First-principles data

At the r²SCAN level, the (011) surface of PdAlF6 [P-1] shows a length of the adsorbed CO's bond of 1.119 Å.
According to r²SCAN+rVV10, the NaBe<sub>6</sub>Br<sub>13</sub> (10-10) surface [R-3] has a length of the adsorbed CO's bond of 1.122 Å.